DFT results

MoO2* → MoO* + O* on Mo(321) | harmonic transition-state theory on RPBE//rev-vdW-DF2 | log10 of the forward rate constant in s⁻¹ (200 °C) 3.7 | log10 of the forward rate constant in s⁻¹ (300 °C) 5.4 | log10 of the forward rate constant in s⁻¹ (400 °C) 6.6 | log10 of the backward rate constant in s⁻¹ (300 °C, per site at unit coverages) 5.3
reaction Ru(EtCp)2* + H* → Ru(EtCp)* + EtCpH* on Ru(0001), EtCpH: 1-ethylcyclopentadiene | harmonic transition-state theory on RPBE//rev-vdW-DF2 (remark: the path may rise further; only an estimate, as no saddle converged) | log10 of the forward rate constant in s⁻¹ (200 °C, per site at unit coverages) -5.9 | log10 of the forward rate constant in s⁻¹ (300 °C, per site at unit coverages) -2.7 | log10 of the forward rate constant in s⁻¹ (400 °C, per site at unit coverages) -0.4 | log10 of the backward rate constant in s⁻¹ (300 °C, per site at unit coverages) -10.4